## Li2MgSiSe4 (#121)
HSE06 results
calculated smallest direct gap: 3.50 eV